DFT results

MgZrSn, thin (001)-oriented layer, about 8 Å thick (on the ordered crystal's own axes) by HSE06 => electronic DOS in a window of about ±0.2 eV centered on the Fermi energy 0.528 states/eV per atom
Ag5Cu2 (#166) by r2SCAN => electronic DOS in a window of about ±0.2 eV centered on the Fermi energy 0.265 states/eV per atom
ScNiAl2, (001) film, about 13 Å thick, with Zn for the outermost Al by PBEsol (remark: doubtful: the average over energy may be far from the value at the Fermi level itself, and can even change the other way) => electronic DOS in a window of about ±0.2 eV centered on the Fermi energy 0.596 states/eV per atom
V4Mo, (0001) film, about 9 Å thick ({111} on the underlying cubic axes), with Ta for the outermost V by HSE06 => electronic DOS in a window of about ±0.2 eV centered on the Fermi energy 1.018 states/eV per atom
RbAgInCl6 (C2), (100) surface, 10.4 Å film by r2SCAN+D3(BJ)-ATM => electronic DOS in a window of about ±0.2 eV centered on the Fermi energy 0.529 states/eV per atom
CoNiCuAl (#216) by r2SCAN+SOC => electronic DOS in a window of about ±0.2 eV centered on the Fermi energy 0.656 states/eV per atom
Ba2Mg3Pt2 (C2/m), (110) surface, 12.0 Å film by PBEsol => electronic DOS in a window of about ±0.2 eV centered on the Fermi energy 0.477 states/eV per atom
CaMgAu2, (10-10) film, about 9 Å thick (on the ordered crystal's own axes), with Cu for the outermost Au by HSEsol => electronic DOS in a window of about ±0.2 eV centered on the Fermi energy 0.365 states/eV per atom
Sr2MgPt2Sn3 (#8), (010) slab, 11.1 Å film by r2SCAN+SOC => electronic DOS in a window of about ±0.2 eV centered on the Fermi energy 0.416 states/eV per atom
InAl2P2Sb (P3m1) by r2SCAN => electronic DOS in a window of about ±0.2 eV centered on the Fermi energy 0.064 states/eV per atom
MgPd5Ag4 (#123), (110) slab, 8.9 Å film by HSE06 => electronic DOS in a window of about ±0.2 eV centered on the Fermi energy 0.192 states/eV per atom
ZrTi6Ge4 (#166), (0001) slab, 21.1 Å film by PBEsol => electronic DOS in a window of about ±0.2 eV centered on the Fermi energy 1.066 states/eV per atom
Pd2B (#58) by BEEF-vdW => electronic DOS in a window of about ±0.2 eV centered on the Fermi energy 0.281 states/eV per atom
HfMoAs (#189), (10-10) slab, 18.3 Å film by r2SCAN+SOC => electronic DOS in a window of about ±0.2 eV centered on the Fermi energy 0.480 states/eV per atom
Sr2Pt4Si3 (#119), (100) slab, 6.2 Å film by WC => electronic DOS in a window of about ±0.2 eV centered on the Fermi energy 0.620 states/eV per atom
MnRu5Ga4 (#123) by r2SCAN => electronic DOS in a window of about ±0.2 eV centered on the Fermi energy 0.654 states/eV per atom, electron spin polarization in an energy window around EF 31.73 %, largest single-site spin moment (m_max) 3.273 μ_B
NbRhAl2, thin (110)-oriented layer, about 8 Å thick (on the ordered crystal's own axes), with Ru for the outermost Al by MS-B86bl => electronic DOS in a window of about ±0.2 eV centered on the Fermi energy 0.843 states/eV per atom
Ni7Al3 (#12), (010) slab, 5.4 Å film by r2SCAN => electronic DOS in a window of about ±0.2 eV centered on the Fermi energy 0.867 states/eV per atom
YPd2Si2 (#139) by WC => electronic DOS in a window of about ±0.2 eV centered on the Fermi energy 0.507 states/eV per atom
Ag2Al (#15), (110) slab, 8.2 Å film by HSE06 (remark: doubtful: a label or description may not fit the structure that was computed) => electronic DOS in a window of about ±0.2 eV centered on the Fermi energy 0.208 states/eV per atom
ScSbSe (P4/nmm), (110) surface, 10.7 Å film by PBEsol => electronic DOS in a window of about ±0.2 eV centered on the Fermi energy 0.446 states/eV per atom
Nb3WMo8 (#71), (001) slab, 14.2 Å film by PBEsol => electronic DOS in a window of about ±0.2 eV centered on the Fermi energy 0.757 states/eV per atom
BaPd2InAl (#129), (100) slab, 4.6 Å film by PBEsol (remark: doubtful) => electronic DOS in a window of about ±0.2 eV centered on the Fermi energy 0.522 states/eV per atom
RuPt (#129) by PBEsol => electronic DOS in a window of about ±0.2 eV centered on the Fermi energy 0.862 states/eV per atom, Fermi velocity averaged over the Fermi surface 5.276 10⁵ m/s